G0W0@ωB97X-D3(BJ)//ωB97X-D3(BJ) run on gaseous SnMe3(OCH2CF3), name: trimethyl(2,2,2-trifluoroethoxo)tin (remark: not checked against measurements) finished: ionization energy of occupied level 2, counted from the highest, degenerate levels grouped = 10.4 eV, ionization energy of occupied level 3, counted from the highest, degenerate levels grouped = 11.1 eV, ionization energy of occupied level 4, counted from the highest, degenerate levels grouped = 13.8 eV, ionization energy of occupied level 5, counted from the highest, degenerate levels grouped = 14.2 eV, ionization energy of occupied level 6, counted from the highest, degenerate levels grouped = 14.3 eV, ionization energy of occupied level 7, counted from the highest, degenerate levels grouped = 14.4 eV
G0W0@ωB97X-D3(BJ)//ωB97X-D3(BJ) run on gaseous ZnEt(OMe), name: ethyl(methoxo)zinc (remark: not checked against measurements) finished: ionization energy of occupied level 2, counted from the highest, degenerate levels grouped = 9.8 eV, ionization energy of occupied level 3, counted from the highest, degenerate levels grouped = 10.6 eV, ionization energy of occupied level 4, counted from the highest, degenerate levels grouped = 12.6 eV, ionization energy of occupied level 5, counted from the highest, degenerate levels grouped = 13.0 eV, ionization energy of occupied level 6, counted from the highest, degenerate levels grouped = 14.0 eV, ionization energy of occupied level 7, counted from the highest, degenerate levels grouped = 14.7 eV
G0W0@ωB97X-D3(BJ)//ωB97X-D3(BJ) run on gaseous Sn(SMe)4, name: tetrakis(methanethiolato)tin (remark: not checked against measurements) finished: ionization energy of occupied level 2, counted from the highest, degenerate levels grouped = 10.2 eV, ionization energy of occupied level 3, counted from the highest, degenerate levels grouped = 10.7 eV, ionization energy of occupied level 4, counted from the highest, degenerate levels grouped = 12.3 eV, ionization energy of occupied level 5, counted from the highest, degenerate levels grouped = 12.5 eV, ionization energy of occupied level 6, counted from the highest, degenerate levels grouped = 13.3 eV, ionization energy of occupied level 7, counted from the highest, degenerate levels grouped = 14.1 eV
G0W0@ωB97X-D3(BJ)//ωB97X-D3(BJ) run on gaseous ZnH(NMe2), name: (dimethylamido)hydridozinc (remark: not checked against measurements) finished: ionization energy of occupied level 2, counted from the highest, degenerate levels grouped = 11.0 eV, ionization energy of occupied level 3, counted from the highest, degenerate levels grouped = 12.1 eV, ionization energy of occupied level 4, counted from the highest, degenerate levels grouped = 13.0 eV, ionization energy of occupied level 5, counted from the highest, degenerate levels grouped = 13.6 eV, ionization energy of occupied level 6, counted from the highest, degenerate levels grouped = 14.7 eV, ionization energy of occupied level 7, counted from the highest, degenerate levels grouped = 15.2 eV
G0W0@ωB97X-D3(BJ)//ωB97X-D3(BJ) run on gaseous InH2(NiPr2), name: (diisopropylamido)dihydridoindium (remark: not checked against measurements) finished: ionization energy of occupied level 2, counted from the highest, degenerate levels grouped = 10.2 eV, ionization energy of occupied level 3, counted from the highest, degenerate levels grouped = 10.5 eV, ionization energy of occupied level 4, counted from the highest, degenerate levels grouped = 11.7 eV, ionization energy of occupied level 5, counted from the highest, degenerate levels grouped = 12.0 eV, ionization energy of occupied level 6, counted from the highest, degenerate levels grouped = 12.5 eV, ionization energy of occupied level 7, counted from the highest, degenerate levels grouped = 12.7 eV
G0W0@ωB97X-D3(BJ)//ωB97X-D3(BJ) run on gaseous SnMe3(OMe), name: methoxotrimethyltin (remark: not checked against measurements) finished: ionization energy of occupied level 2, counted from the highest, degenerate levels grouped = 10.1 eV, ionization energy of occupied level 3, counted from the highest, degenerate levels grouped = 10.7 eV, ionization energy of occupied level 4, counted from the highest, degenerate levels grouped = 13.4 eV, ionization energy of occupied level 5, counted from the highest, degenerate levels grouped = 14.1 eV, ionization energy of occupied level 6, counted from the highest, degenerate levels grouped = 14.3 eV, ionization energy of occupied level 7, counted from the highest, degenerate levels grouped = 14.6 eV
G0W0@ωB97X-D3(BJ)//ωB97X-D3(BJ) run on gaseous GaMe2(tBu), name: (tert-butyl)dimethylgallium (remark: not checked against measurements) finished: ionization energy of occupied level 2, counted from the highest, degenerate levels grouped = 9.8 eV, ionization energy of occupied level 3, counted from the highest, degenerate levels grouped = 11.6 eV, ionization energy of occupied level 4, counted from the highest, degenerate levels grouped = 13.0 eV, ionization energy of occupied level 5, counted from the highest, degenerate levels grouped = 13.5 eV, ionization energy of occupied level 6, counted from the highest, degenerate levels grouped = 13.8 eV, ionization energy of occupied level 7, counted from the highest, degenerate levels grouped = 14.9 eV
G0W0@ωB97X-D3(BJ)//ωB97X-D3(BJ) run on gaseous SbCl2(SH), name: dichloro(sulfanyl)antimony (remark: not checked against measurements) finished: ionization energy of occupied level 2, counted from the highest, degenerate levels grouped = 10.3 eV, ionization energy of occupied level 3, counted from the highest, degenerate levels grouped = 11.7 eV, ionization energy of occupied level 4, counted from the highest, degenerate levels grouped = 12.1 eV, ionization energy of occupied level 5, counted from the highest, degenerate levels grouped = 12.7 eV, ionization energy of occupied level 6, counted from the highest, degenerate levels grouped = 13.1 eV, ionization energy of occupied level 7, counted from the highest, degenerate levels grouped = 13.8 eV
G0W0@ωB97X-D3(BJ)//ωB97X-D3(BJ) run on gaseous Al2Me6, name: trimethylaluminium dimer (remark: not checked against measurements) finished: ionization energy of occupied level 2, counted from the highest, degenerate levels grouped = 10.6 eV, ionization energy of occupied level 3, counted from the highest, degenerate levels grouped = 11.3 eV, ionization energy of occupied level 4, counted from the highest, degenerate levels grouped = 13.3 eV, ionization energy of occupied level 5, counted from the highest, degenerate levels grouped = 13.6 eV, ionization energy of occupied level 6, counted from the highest, degenerate levels grouped = 13.8 eV, ionization energy of occupied level 7, counted from the highest, degenerate levels grouped = 14.7 eV
G0W0@ωB97X-D3(BJ)//ωB97X-D3(BJ) run on gaseous SbHCl2, name: dichlorohydridoantimony (remark: not checked against measurements) finished: ionization energy of occupied level 2, counted from the highest, degenerate levels grouped = 11.8 eV, ionization energy of occupied level 3, counted from the highest, degenerate levels grouped = 12.0 eV, ionization energy of occupied level 4, counted from the highest, degenerate levels grouped = 12.8 eV, ionization energy of occupied level 5, counted from the highest, degenerate levels grouped = 13.7 eV, ionization energy of occupied level 6, counted from the highest, degenerate levels grouped = 13.8 eV, ionization energy of occupied level 7, counted from the highest, degenerate levels grouped = 18.7 eV
G0W0@ωB97X-D3(BJ)//ωB97X-D3(BJ) run on gaseous ZnH(OEt), name: ethoxohydridozinc (remark: not checked against measurements) finished: ionization energy of occupied level 2, counted from the highest, degenerate levels grouped = 10.2 eV, ionization energy of occupied level 3, counted from the highest, degenerate levels grouped = 12.0 eV, ionization energy of occupied level 4, counted from the highest, degenerate levels grouped = 13.4 eV, ionization energy of occupied level 5, counted from the highest, degenerate levels grouped = 13.4 eV, ionization energy of occupied level 6, counted from the highest, degenerate levels grouped = 14.2 eV, ionization energy of occupied level 7, counted from the highest, degenerate levels grouped = 15.2 eV
G0W0@ωB97X-D3(BJ)//ωB97X-D3(BJ) run on gaseous MgCp(iPr), name: (cyclopentadienyl)(isopropyl)magnesium (remark: not checked against measurements) finished: ionization energy of occupied level 2, counted from the highest, degenerate levels grouped = 8.9 eV, ionization energy of occupied level 3, counted from the highest, degenerate levels grouped = 11.5 eV, ionization energy of occupied level 4, counted from the highest, degenerate levels grouped = 11.5 eV, ionization energy of occupied level 5, counted from the highest, degenerate levels grouped = 13.1 eV, ionization energy of occupied level 6, counted from the highest, degenerate levels grouped = 13.2 eV, ionization energy of occupied level 7, counted from the highest, degenerate levels grouped = 13.5 eV